## uncoated rutile-phase SnO₂(110), ordered monolayer of the phosphonic acid C11H25O3P (R-PO(OH)2 → RPO3H* + H*, R = undecyl, H* on a surface anion)
optB88-vdW on rev-vdW-DF2 geometries results
remark: not checked against measurements; sensitive to the slab's thickness; a small difference, which magnifies errors; at one density or more, not every molecule is bonded to the surface; at one density or more, a proton has passed between the heads, so the equation gives their average form
reaction energy per added molecule (on going from 3.11 to 4.66 per nm², negative if favourable): -2.5 eV

## clean cobalt (0001) surface, ordered monolayer of the thiol C12H10S (R-SH → RS* + ½ H2, R = biphenyl-4-yl)
rev-vdW-DF2 results
remark: not checked against measurements; a small difference, which magnifies errors
reaction energy per added molecule (on going from 3.17 to 3.81 per nm², negative if favourable): -2.0 eV
reaction energy per added molecule (on going from 3.81 to 4.76 per nm², negative if favourable): -2.2 eV

## clean nickel (111) surface, ordered monolayer of the amine C4H11N (R-NH2 → RNH2*, R = butyl)
BEEF-vdW on rev-vdW-DF2 geometries results
remark: not checked against measurements; a small difference, which magnifies errors
reaction energy per added molecule (on going from 3.85 to 4.81 per nm², negative if favourable): -0.5 eV
reaction energy per added molecule (on going from 4.81 to 5.50 per nm², negative if favourable): 0.5 eV